Computed values

[DD-PBE0 on HSE06 geometries] bixbyite In₂O₃, complex of Ti substituting for In and a vacant In site (Ti(In)–Va(In)), charge -1, spin 1/2, on the In site with 6 O at a mean 2.18 Å and the In site with 6 O at a mean 2.19 Å, about C1 symmetry, nucleus: In with 6 O at 2.16 to 2.20 Å, 2.2 Å from the atom with the most spin (remark: this charge is never the stable one; the isotropic part lacks core polarization): isotropic part of the ¹¹⁵In hyperfine interaction = -158 MHz, anisotropic ¹¹⁵In hyperfine interaction constant b (A∥ = a + 2b) = -0.74 MHz